## amorphous InGaZnO4 (cooled at 3 K/ps), O atom (bonded to 1 In and 3 Zn; to 2 In and 1 Zn without the defect; 2.15 Å from the defect) at an O vacancy holding one H (charge -1; as H on metal; the missing O was bonded to 2 In and 1 Zn; nearest metals Zn at 1.4 Å, Ga at 1.5 Å, In at 2.4 Å, Zn at 2.9 Å and Zn at 3.5 Å)
r2SCAN meta-GGA results
remark: such values missed their lab check; a learned potential made the glass; metals trap two of the electrons, and in HSE06 such forms are almost never as stable as charge +1
¹⁷O quadrupolar coupling constant C_Q: -5.05 MHz
EFG asymmetry parameter η: 0.43